{"compound": "monoclinic HfO2", "space_group": "P21/c", "system": "interstitial Co", "method": "r²SCAN", "remark": "a lower state may be missing", "local magnetic moment on the Co atom in charge state +3, within its PAW sphere [Bohr magnetons]": 1.78, "local magnetic moment on the Co atom in charge state +2, within its PAW sphere [Bohr magnetons]": 1.00, "local magnetic moment on the Co atom in charge state 0, within its PAW sphere [Bohr magnetons]": 1.25}